Computed values

Formula & Symmetry & Case & Functional & Remark & Result \\
\hline
PbMgSSe(11-20) & P-6m2, hexagonal & film thickness 10.0 Å & HSE06 & - & electron affinity (EA) 3.82 eV \\
Pt$_2$HfS$_6$ & R-3, rhombohedral & 2D form, 3L & rVV10 & - & ionization potential 6.18 eV \\
Sr2La4Sn3O2 & I4/mmm & (101) surface, 4.8 Å film & HISS+SOC & doubtful: the gap is so narrow that the bands may be crossed or inverted & calculated energy band gap 0.13 eV \\
WLiRbO$_4$(100) & I-4, tetragonal & film thickness 14.4 Å & HSE06 & - & ionization potential 7.84 eV \\
ordered Hg$_{0.5}$Zn$_{0.5}$Se(100) & Pna2$_1$, orthorhombic & film thickness 3.6 Å & HSE06 & - & mean nearest-neighbor separation 2.445 Å; distance between the top and bottom atomic planes of the slab 1.926 Å; minimum interatomic distance 2.396 Å \\
Sc3Rh2In3 & P-62m & (10-10) surface, 6.4 Å film & rMS-RPBEl & - & density of states within about 0.2 eV of the Fermi energy 0.860 states/eV per atom \\
W$_3$NbS$_3$Se$_5$ & P3m1, trigonal & - & HSE06+D3(BJ) & - & density of states within about 0.4 eV of the Fermi energy 0.197 states/eV per atom \\
Al$_2$B$_4$N$_5$P & R3, rhombohedral & - & r²SCAN+D3(BJ) & - & formation energy per atom -0.89 eV atom⁻¹ \\